BaSrLa₄Zn₂O₁₀ [I422, tetragonal]
functional: PBEsol+D3(BJ)
remark: doubtful: it includes the strain energy of another functional's geometry
energy of mixing from BaLa2ZnO5 and SrLa2ZnO5 in the I4/mcm structure: 0.635 meV/atom

CrMo₃Ru₂ [R3̄m, rhombohedral]
functional: HSE06 hybrid DFT
lowest optical phonon at the zone centre (negative if imaginary): 65.54 cm⁻¹

MgSc₂GeO₆ [P3̄m1, trigonal]
functional: M05-2X
computed smallest direct gap: 3.950 eV

CdGaAsS [R3m, rhombohedral]
functional: r2SCAN meta-GGA
volume: 24 Å³ per atom

La₂Cr₂O₃S₂ [I4/mmm, tetragonal]
functional: DFT (PBEsol)
remark: not the ground state; doubtful: two programs disagree under PBEsol
largest spin moment on one atom: 1.494 μB

In₄N₃Sb [R3m, rhombohedral]
functional: r2SCAN meta-GGA
lowest optical phonon at the zone centre (negative if imaginary): 25.69 cm⁻¹

CsIF₆ [R3̄, rhombohedral]
functional: vdW-DF3-opt2
mean electron effective mass: 2.37 electron masses

CuCd2GaSe4 [I-4], -2.4% biaxial strain in the (110) plane
functional: DD-r²SCANH
computed smallest direct gap: 1.260 eV